{"formula": "Ga4SnSb2Te", "sg": "I-42m", "case": "interstitial Al", "xc": "r²SCAN+rVV10", "remark": "with one Ga atom pushed out of its site, may include the filling of a band", "intercalation voltage for one added Al atom [V]": -0.63}
{"formula": "Li-Pd-Ga compound Li2PdGa", "sg": "F-43m, cubic", "case": "interstitial hydrogen (H_i)", "xc": "r²SCAN", "binding energy of a single interstitial H atom [eV]": -0.29, "relaxation volume of one H interstitial [Å3]": 3.1, "total magnetic moment of the cell with one extra H atom relative to the pristine cell [μ_B]": 0.00}
{"formula": "neodymium copper germanide Nd3CuGe3", "sg": "C2/m, monoclinic", "case": "(2 0 -1) slab", "xc": "r²SCAN", "remark": "on (20−1), C next to Nd, H to Ge and Nd", "r2SCAN activation energy for dissociation of adsorbed CH4 [eV]": 1.28, "energy barrier for dissociating gaseous CH4 on the surface (r²SCAN) [eV]": 1.123, "transition-state (TS) energy for CH4 splitting at the r2SCAN level [eV]": 1.12}
{"formula": "rubidium barium ruthenium oxide RbBa7Ru16O48", "sg": "P-31m, trigonal", "xc": "r²SCAN", "shear modulus [GPa]": 36, "Young modulus [GPa]": 96}
{"formula": "MoGa26As27", "sg": "F-43m", "xc": "r²SCAN", "average volume per atom [Å^3/atom]": 22.8}
{"formula": "Al4SiC4", "sg": "P63mc, hexagonal", "xc": "derived from HSE06, and from the study of doping limits (r²SCAN, against HSE06's band edges)", "width of the Fermi-level window between the doping limits [eV]": -0.07}
{"formula": "indium oxide In3O4", "sg": "Fd-3m, cubic", "xc": "HSE", "density [g/cm³]": 6.86, "energy relative to competing phases [meV atom⁻¹]": 137}
{"formula": "L21 ScNi2Al", "xc": "r²SCAN", "shear modulus [GPa]": 68, "Young modulus [GPa]": 176}
{"formula": "zinc tantalum oxide Zn4Ta2O9", "sg": "P-3c1, trigonal", "case": "molybdenum incorporated on the tantalum sublattice (Mo_Ta)", "xc": "the study of a defect (r²SCAN, against HSE06's band edges)", "defect formation energy at mid-gap under the most favorable growth conditions [eV]": -0.27}
{"formula": "Hg-Sn-Bi compound HgSnBi2", "sg": "I-42d, tetragonal", "xc": "r²SCAN+rVV10", "remark": "with most of the surface rearranged", "elongation of the Wulff shape": 1.03, "nanoparticle formation energy (size 5 nm) [eV/atom]": 0.255}
{"formula": "CO2", "sg": "Pa-3", "xc": "r²SCAN+rVV10", "theoretical Eg [eV]": 7.50}
{"formula": "Zr2CTe", "sg": "P63/mmc", "xc": "r²SCAN", "magnetic moment [Bohr magnetons per atom]": 0.00}
{"formula": "antiperovskite Ca3SnO", "xc": "r²SCAN+rVV10", "shear modulus [GPa]": 53, "Young modulus [GPa]": 124}
{"formula": "Bi8ZrSi7O28", "sg": "Cm, monoclinic", "xc": "r²SCANh", "theoretical Eg [eV]": 3.41}
{"formula": "hafnium beryllium silicide HfBeSi", "sg": "P63/mmc, hexagonal", "xc": "r²SCAN", "ΔEf [eV/atom]": -0.69}
{"formula": "Tb2CuGe4O12", "sg": "P-1, triclinic", "xc": "r²SCAN", "compression modulus [GPa]": 103}
{"formula": "Ba-Pt-Zn compound Ba3PtZn2", "sg": "Pnma, orthorhombic", "case": "neutral vacant platinum site (Va_Pt), Pt-rich regime", "xc": "r²SCAN", "formation energy [eV]": 2.23}
{"formula": "barium cobalt manganese oxide Ba5Co4MnO14", "sg": "P21, monoclinic", "xc": "r²SCAN+U", "shear modulus [GPa]": 54, "Young modulus [GPa]": 140}
{"formula": "lanthanum indium iodide LaIn3I6", "sg": "P21/c, monoclinic", "case": "(1 1 1) slab", "xc": "r²SCAN+rVV10", "γ_surf [J/m²]": 0.20}
{"formula": "Mn-Rh compound MnRh4", "sg": "I4/m, tetragonal", "xc": "r²SCAN", "density [g/cm³]": 11.29, "energy relative to competing phases [meV atom⁻¹]": 13, "E_coh per atom [eV/atom]": 5.17, "D(EF) [per eV per atom]": 1.15}
{"formula": "Zr6ON2", "sg": "Pnnm", "xc": "RPBE", "DFT (RPBE) adsorption energy for H* [eV]": -1.17}
{"formula": "barium platinum oxide Ba4PtO6", "sg": "R-3c, rhombohedral", "xc": "r²SCAN", "ΔEf [eV/atom]": -2.37}
{"formula": "gold indium telluride AuInTe2", "sg": "I-42m, tetragonal", "case": "(1 1 0) slab, slab: large", "xc": "RPBE", "remark": "relaxed again to a c axis 10% longer than its try's", "adsorption energy of COOH calculated with the RPBE functional [eV]": 0.30, "adsorption energy of HCOO calculated with the RPBE functional [eV]": -0.34, "E_ads(COOH) − E_ads(HCOO) (RPBE) [eV]": 0.639}
{"formula": "Gd3CuO6", "sg": "Cmc21", "case": "(110) surface", "xc": "r²SCAN+U", "γ_surf [J/m²]": 1.13}